First-principles data

Compound, Space group, Case, Theory, Remark, Highest zone-center phonon [cm-1]
Ti2SSeTe2, P3m1, -3.6% biaxial strain in the (0001) plane, vdW-DF-C09, without LO-TO splitting, 375
Cd5SSeTe3, R3m, -0.8% uniaxial strain along [0001], PET-OMAD-S (machine-learned potential), without LO-TO splitting, 269
WZnAl2, I-4m2, +1% biaxial strain in the (001) plane, DFT-HSE06, without LO-TO splitting, 344
MgHg2ZnTe4, R3m, -, HISS, without LO-TO splitting, 269
Nb5Ru, P4/mmm, -, DFT-r2SCAN, without LO-TO splitting, 249
Na3Sr3AsSb2, P-62m, at a pressure of 1.5 GPa, DFT-HSE06, without LO-TO splitting, 213
YRu2Ga2C, P4/mmm, -, PET-OMat-S (machine-learned potential), without LO-TO splitting, 484
Zr3AgZn2, P4/mmm, biaxially strained by +1.6% in the (001) plane, DFT-PBEsol, without LO-TO splitting, 182